DFT results

Compound	Case	Method	Remark	Valence band offset (GaSe-type AlS's edge minus the polar layer's) [eV]	Valence band edge of GaSe-type AlS relative to the vacuum below the polar layer [eV]	Conduction band offset (GaSe-type AlS's edge minus the polar layer's) [eV]	Conduction band edge of GaSe-type AlS relative to the vacuum below the polar layer [eV]
1L AlS (GaSe type) on polar 1L Ga2S3 (α-In2Se3 type)	1×1 on 1×1 supercells, polar layer strained to fit, its dipole pointing away from the GaSe-type AlS on its sixfold side	r²SCAN+rVV10	not checked against measurements	0.695	-4.782	0.912	-2.424